Computed values

- bare Ru(0001) versus amorphous Si3N4 with 4.3 NH2 and 4.3 NH per nm², initial uptake of tricarbonyl(trimethylenemethane)ruthenium after the inhibitor bis(dimethylamino)dimethylsilane (100 Pa; a layer with a one-molecule gap in each cell wherever it stays), precursor at 10 Pa: transition-state theory on optB88-vdW//r²SCAN+rVV10 (no better than guessing on published processes) (remark: r2SCAN+rVV10 missed its lab check on sticking probabilities; first steps on ideal surfaces, not a film's selectivity; one patch of a glass that a learned potential made; the limits are for a further step that takes 1 s or no time; the slab has a lower form; this approach missed its lab check on selectivity; uptake on Ru(0001) may be too high) lower limit of log10 r$_{uptake}$(Ru(0001)) − log10 r$_{uptake}$(Si$_3$N$_4$) at 150 °C 6.9, lower limit of log10 r$_{uptake}$(Ru(0001)) − log10 r$_{uptake}$(Si$_3$N$_4$) at 250 °C 6.4, lower limit of log10 r$_{uptake}$(Ru(0001)) − log10 r$_{uptake}$(Si$_3$N$_4$) at 350 °C 6.1, upper bound of log_10(r_Ru(0001)/r_Si$_3$N$_4$), r = uptake rate, at 150 °C 11.8, upper bound of log_10(r_Ru(0001)/r_Si$_3$N$_4$), r = uptake rate, at 250 °C 11.8, upper bound of log_10(r_Ru(0001)/r_Si$_3$N$_4$), r = uptake rate, at 350 °C 10.5